[PBEsol + Landauer transport] chlorine at a Σ5 (001) twist boundary in body-centered cubic molybdenum, interstitial, 2.01 solute atoms per nm² (remark: the same calculation in r2SCAN missed its lab check on pure metals' clean boundaries; may not be converged): specific resistance added to the clean boundary's = 0.25 fΩ m², specific resistance = 1.32 fΩ m², mean electron reflection probability = 62.7 %, Landauer conductance per area = 0.4752 ×10¹⁵ S/m²